Simulation summary

Zn2Sn2As3P [C2], electrons by r2SCAN+SOC (remark: The undoped crystal's own electrons and holes change the coefficient by 10 μV/K or more up to 10¹⁸ per cm³ at 900 K, and the second set's often at heavier doping and lower temperature too. Those values hang on the gap, and on giving electrons and holes the same relaxation time. r2SCAN usually makes a gap too narrow. HSE06 gives these bands a gap of 0.95 eV) -> Seebeck coefficient at 300 K (doping 1e+18 per cm³) -131 μV/K, Seebeck coefficient at 300 K (doping 1e+19 per cm³) -43 μV/K, Seebeck coefficient at 300 K (doping 1e+20 per cm³) -73 μV/K
Na2PtH4 [I4/mmm], holes by r2SCAN+SOC -> Seebeck coefficient at 300 K (doping 1e+18 per cm³) 734 μV/K, Seebeck coefficient at 300 K (doping 1e+19 per cm³) 535 μV/K, Seebeck coefficient at 300 K (doping 1e+20 per cm³) 337 μV/K, Seebeck coefficient at 300 K (doping 1e+21 per cm³) 142 μV/K
OsSbSe [P21/c], electrons by HSE06+SOC -> Seebeck coefficient at 300 K (doping 1e+18 per cm³) -682 μV/K, Seebeck coefficient at 300 K (doping 1e+19 per cm³) -485 μV/K, Seebeck coefficient at 300 K (doping 1e+20 per cm³) -301 μV/K, Seebeck coefficient at 300 K (doping 1e+21 per cm³) -149 μV/K
MgAl<sub>2</sub>S<sub>4</sub> (magnesium thioaluminate) [#166], p-type carriers by HSE06+SOC -> Seebeck coefficient at 300 K (doping 1e+18 per cm³) 625 μV/K, Seebeck coefficient at 300 K (doping 1e+19 per cm³) 429 μV/K, Seebeck coefficient at 300 K (doping 1e+20 per cm³) 246 μV/K, Seebeck coefficient at 300 K (doping 1e+21 per cm³) 82 μV/K